r2SCAN on HSE06 geometries run on gallium phosphide, substitutional Au impurity at the Ga site, charge -1, spin 1/2, about Cs symmetry, nucleus: P with 3 Ga at 2.33 to 2.35 Å and 1 Au at 2.42 Å, with the most spin (remark: the isotropic part lacks core polarization) finished: A_iso(³¹P) = 284 MHz, dipolar ³¹P hyperfine coupling T (A∥ = A_iso + 2T) = 93.3 MHz
DD-PBE0 on HSE06 geometries run on indium phosphide, substitutional S impurity at the P site next to an In monovacancy, charge 0, spin 1, about Cs symmetry, nucleus: P with 3 In at 2.52 to 2.53 Å, 3.99 Å from the atom with the most spin (remark: the ground state is unsure; the isotropic part lacks core polarization) finished: A_iso(³¹P) = 118 MHz, dipolar ³¹P hyperfine coupling T (A∥ = A_iso + 2T) = 11.7 MHz